Simulation summary

compound	space group	theory	remark	result
orthorhombic Sr4SSe3	Pmmm	TASK	-	hole effective mass (harmonic mean over directions) 0.588 m0
Ag2NaAsSe4	I-4	HSEsol	doubtful	hole effective mass (harmonic mean over directions) 1.185 m0
rhombohedral PbPdCl6	R-3m	r2SCAN	doubtful	hole effective mass (harmonic mean over directions) 3.825 m0
trigonal GaNaS2	P-3m1	r2SCAN	-	hole effective mass (harmonic mean over directions) 0.585 m0
rhombohedral Zr3HfI8	R3m	rev-vdW-DF2	-	hole effective mass (harmonic mean over directions) 0.530 m0
tetragonal NbAlSr2O6	I4/m	r2SCAN	doubtful	hole effective mass (harmonic mean over directions) 1.168 m0; VRH shear modulus G 116.7 GPa; Hill-averaged Young's modulus 289.2 GPa; elastic stiffness c11 347.3 GPa; elastic stiffness c12 89.97 GPa
rhombohedral AuCa2N	R-3m	r2SCAN	doubtful	hole effective mass (harmonic mean over directions) 2.394 m0
orthorhombic TiSiO4	Pnc2	PBEsol	-	hole effective mass (harmonic mean over directions) 1.417 m0; VRH shear modulus G 117.9 GPa; Hill-averaged Young's modulus 307.7 GPa; Poisson's ratio (Voigt–Reuss–Hill average) 0.305; polycrystalline longitudinal sound velocity 9.805 km/s
monoclinic NaK2RbI4	P2/m	TM	-	hole effective mass (harmonic mean over directions) 0.994 m0
hexagonal NaKRbAs	P63mc	LDA	doubtful: the gap is so narrow that the bands may be inverted	hole effective mass (harmonic mean over directions) 0.818 m0
rhombohedral In4ZnCdO8	R3m	r2SCAN+rVV10	doubtful	hole effective mass (harmonic mean over directions) 1.476 m0
rhombohedral HgCa2O3	R-3m	SCAN+rVV10	-	hole effective mass (harmonic mean over directions) 1.141 m0
rhombohedral HgLi4P2	R-3m	PBEsol	-	hole effective mass (harmonic mean over directions) 0.587 m0; VRH shear modulus G 12.05 GPa; Hill-averaged Young's modulus 32.45 GPa; elastic stiffness c11 73.80 GPa; elastic stiffness c12 10.75 GPa
cubic ZrNa2Br6	Fm-3m	r2SCAN+D3(BJ)	doubtful	hole effective mass (harmonic mean over directions) 1.088 m0
Sr2ZnAsSb	P21/m	PBEsol	doubtful: the gap is so narrow that the bands may be inverted	hole effective mass (harmonic mean over directions) 0.143 m0
cubic GaYF6	Fm-3m	PBEsol	doubtful	hole effective mass (harmonic mean over directions) 3.795 m0
rhombohedral SnCaNa2Cl6	R3	TASK	-	hole effective mass (harmonic mean over directions) 3.085 m0
Mg3Se2Te	I-4m2	LDA+SOC	-	hole effective mass (harmonic mean over directions) 0.433 m0
cubic AlAsO4	F-43m	HSE06	doubtful	hole effective mass (harmonic mean over directions) 1.727 m0
Mg2ZrO4	Pbam	r2SCAN	-	hole effective mass (harmonic mean over directions) 0.940 m0
In3Se2SF3	R32	r2SCAN	doubtful	hole effective mass (harmonic mean over directions) 1.197 m0
Cs2AcLaSeS3	Pm	r2SCAN	doubtful	hole effective mass (harmonic mean over directions) 0.834 m0
rhombohedral SrBiSbSnO6	R3	TASK	-	hole effective mass (harmonic mean over directions) 3.774 m0
trigonal AlGa4InP6	P3m1	SG4	-	hole effective mass (harmonic mean over directions) 0.296 m0